First-principles data

MnIn2Ti2S6 [C2/m] | r2SCAN meta-GGA | manganese 3d occupation number per atom 5.3 | barycentre of the filled part of the Mn 3d band referenced to the Fermi energy -3.49 eV | indium 5s occupation number per atom 1.7 | barycentre of the filled part of the In 5s band referenced to the Fermi energy -3.82 eV | indium 5p occupation number per atom 1.1 | titanium 3d occupation number per atom 2.6
tetragonal Zn$_3$RuSc$_4$ [P4/mmm] | r2SCAN meta-GGA | scandium 3d occupation number per atom 2.0 | barycentre of the filled part of the Sc 3d band referenced to the Fermi energy -1.67 eV | ruthenium 4d occupation number per atom 7.6 | barycentre of the filled part of the Ru 4d band referenced to the Fermi energy -2.02 eV | zinc 3d occupation number per atom 9.9 | barycentre of the filled part of the Zn 3d band referenced to the Fermi energy -7.22 eV
tetragonal CaSbS$_2$F [P4/nmm] | r2SCAN+rVV10 | antimony 5s occupation number per atom 1.8 | occupied Sb 5s band center relative to the valence band maximum -9.09 eV | antimony 5p occupation number per atom 2.0 | occupied Sb 5p band center relative to the valence band maximum -4.34 eV | sulfur 3p occupation number per atom 4.8 | occupied S 3p band center relative to the valence band maximum -3.19 eV
C14H11ErN2O11 [P-1] | r2SCAN+rVV10 | carbon 2p occupation number per atom 2.5 | occupied C 2p band center relative to the valence band maximum -5.04 eV | oxygen 2p occupation number per atom 4.8 | occupied O 2p band center relative to the valence band maximum -3.07 eV
orthorhombic CdHgTe$_2$ [Pnma] | r2SCAN+rVV10 | mercury 5d occupation number per atom 10 | occupied Hg 5d band center relative to the valence band maximum -6.90 eV | cadmium 4d occupation number per atom 10 | occupied Cd 4d band center relative to the valence band maximum -8.60 eV | tellurium 5s occupation number per atom 1.9 | occupied Te 5s band center relative to the valence band maximum -11.02 eV
tetragonal Ga$_{12}$TiSc$_3$ [P4/mmm] | r2SCAN meta-GGA | scandium 3d occupation number per atom 2.1 | barycentre of the filled part of the Sc 3d band referenced to the Fermi energy -2.37 eV | titanium 3d occupation number per atom 3.1 | barycentre of the filled part of the Ti 3d band referenced to the Fermi energy -2.08 eV | gallium 4s occupation number per atom 1.1 | barycentre of the filled part of the Ga 4s band referenced to the Fermi energy -6.60 eV
monoclinic MnLaSi$_2$ [P2$_1$/m] | r2SCAN meta-GGA | silicon 3p occupation number per atom 3.0 | barycentre of the filled part of the Si 3p band referenced to the Fermi energy -3.35 eV
orthorhombic VRh$_2$Ge [Cmcm] | r2SCAN meta-GGA | rhodium 4d occupation number per atom 8.3 | barycentre of the filled part of the Rh 4d band referenced to the Fermi energy -3.13 eV | vanadium 3d occupation number per atom 3.7 | barycentre of the filled part of the V 3d band referenced to the Fermi energy -2.11 eV | germanium 4s occupation number per atom 1.4 | barycentre of the filled part of the Ge 4s band referenced to the Fermi energy -9.71 eV
hexagonal Sn$_4$Ga$_2$Mn$_6$Tm [P6/mmm] | r2SCAN meta-GGA | gallium 4p occupation number per atom 2.7 | barycentre of the filled part of the Ga 4p band referenced to the Fermi energy -2.93 eV | tin 5s occupation number per atom 1.5 | barycentre of the filled part of the Sn 5s band referenced to the Fermi energy -7.53 eV | tin 5p occupation number per atom 2.9 | barycentre of the filled part of the Sn 5p band referenced to the Fermi energy -3.39 eV
YAgSnSe3 [Cmcm] | r2SCAN meta-GGA | silver 4d occupation number per atom 9.7 | occupied Ag 4d band center relative to the valence band maximum -4.20 eV | yttrium 4d occupation number per atom 1.8 | tin 5s occupation number per atom 1.9 | occupied Sn 5s band center relative to the valence band maximum -5.91 eV | tin 5p occupation number per atom 1.5
AgZn2Al [Pmm2] | r2SCAN meta-GGA | silver 4d occupation number per atom 9.8 | barycentre of the filled part of the Ag 4d band referenced to the Fermi energy -5.83 eV | zinc 3d occupation number per atom 10 | barycentre of the filled part of the Zn 3d band referenced to the Fermi energy -8.12 eV | aluminum 3p occupation number per atom 3.0 | barycentre of the filled part of the Al 3p band referenced to the Fermi energy -4.43 eV
hexagonal SnTi$_4$C$_2$S [P$\bar{6}$m2] | r2SCAN meta-GGA | carbon 2p occupation number per atom 3.4 | barycentre of the filled part of the C 2p band referenced to the Fermi energy -3.72 eV | sulfur 3p occupation number per atom 4.6 | barycentre of the filled part of the S 3p band referenced to the Fermi energy -5.25 eV
monoclinic Zn$_2$CaCs$_2$O$_4$ [C2/m] | r2SCAN meta-GGA | cesium 5p occupation number per atom 5.9 | occupied Cs 5p band center relative to the valence band maximum -8.06 eV | zinc 3d occupation number per atom 9.9 | occupied Zn 3d band center relative to the valence band maximum -4.99 eV | oxygen 2p occupation number per atom 5.4 | occupied O 2p band center relative to the valence band maximum -1.60 eV
Rb2AcTa2O7 [I4/mmm] | r2SCAN meta-GGA | tantalum 5d occupation number per atom 2.5 | barycentre of the filled part of the Ta 5d band referenced to the Fermi energy -6.86 eV | oxygen 2p occupation number per atom 4.9 | barycentre of the filled part of the O 2p band referenced to the Fermi energy -6.39 eV
C14H15N3O4S [P-1] | r2SCAN+rVV10 | nitrogen 2p occupation number per atom 3.0 | occupied N 2p band center relative to the valence band maximum -6.59 eV | sulfur 3p occupation number per atom 4.4 | occupied S 3p band center relative to the valence band maximum -1.12 eV
rhombohedral Al$_7$Au$_3$Tb [R$\bar{3}$c] | r2SCAN meta-GGA | terbium 5d occupation number per atom 2.3 | barycentre of the filled part of the Tb 5d band referenced to the Fermi energy -2.53 eV | gold 5d occupation number per atom 9.5 | barycentre of the filled part of the Au 5d band referenced to the Fermi energy -6.15 eV | aluminum 3p occupation number per atom 2.3 | barycentre of the filled part of the Al 3p band referenced to the Fermi energy -3.84 eV
orthorhombic Pd$_4$HfScSi$_2$ [Amm2] | r2SCAN meta-GGA | scandium 3d occupation number per atom 1.8 | barycentre of the filled part of the Sc 3d band referenced to the Fermi energy -2.28 eV | hafnium 5d occupation number per atom 2.9 | barycentre of the filled part of the Hf 5d band referenced to the Fermi energy -2.77 eV | palladium 4d occupation number per atom 9.2 | barycentre of the filled part of the Pd 4d band referenced to the Fermi energy -3.98 eV
rhombohedral PtRh$_2$La$_6$N [R3] | r2SCAN meta-GGA | lanthanum 5d occupation number per atom 1.9 | barycentre of the filled part of the La 5d band referenced to the Fermi energy -2.13 eV | lanthanum 4f occupation number per atom 0.2 | barycentre of the filled part of the La 4f band referenced to the Fermi energy -2.23 eV | rhodium 4d occupation number per atom 8.3 | barycentre of the filled part of the Rh 4d band referenced to the Fermi energy -2.74 eV
Sc3Zr2In4 [C2/m] | r2SCAN meta-GGA | scandium 3d occupation number per atom 1.8 | barycentre of the filled part of the Sc 3d band referenced to the Fermi energy -1.41 eV | zirconium 4d occupation number per atom 3.1 | barycentre of the filled part of the Zr 4d band referenced to the Fermi energy -1.59 eV | indium 5s occupation number per atom 1.1 | barycentre of the filled part of the In 5s band referenced to the Fermi energy -6.00 eV
orthorhombic NaZnMoO$_5$H [Pnma] | r2SCAN meta-GGA | zinc 3d occupation number per atom 9.9 | occupied Zn 3d band center relative to the valence band maximum -4.18 eV | molybdenum 4d occupation number per atom 3.4 | occupied Mo 4d band center relative to the valence band maximum -4.38 eV | oxygen 2p occupation number per atom 4.9 | occupied O 2p band center relative to the valence band maximum -2.79 eV
Fe5Sn(PO4)6 [R3] | r2SCAN+U | phosphorus 3p occupation number per atom 1.0 | occupied P 3p band center relative to the valence band maximum -6.25 eV | oxygen 2p occupation number per atom 5.1 | occupied O 2p band center relative to the valence band maximum -4.04 eV
Sc6SeS5 [C2/m] | r2SCAN meta-GGA | scandium 3d occupation number per atom 2.0 | barycentre of the filled part of the Sc 3d band referenced to the Fermi energy -3.56 eV | selenium 4p occupation number per atom 4.8 | barycentre of the filled part of the Se 4p band referenced to the Fermi energy -5.01 eV | sulfur 3p occupation number per atom 4.8 | barycentre of the filled part of the S 3p band referenced to the Fermi energy -5.70 eV
trigonal PdBiSe [P3m1] | r2SCAN meta-GGA | selenium 4p occupation number per atom 4.5 | barycentre of the filled part of the Se 4p band referenced to the Fermi energy -3.11 eV
monoclinic Au$_6$Cu$_5$Sb [P2/m] | r2SCAN meta-GGA | copper 3d occupation number per atom 9.8 | barycentre of the filled part of the Cu 3d band referenced to the Fermi energy -2.49 eV | gold 5d occupation number per atom 9.7 | barycentre of the filled part of the Au 5d band referenced to the Fermi energy -4.83 eV | antimony 5s occupation number per atom 1.8 | barycentre of the filled part of the Sb 5s band referenced to the Fermi energy -9.65 eV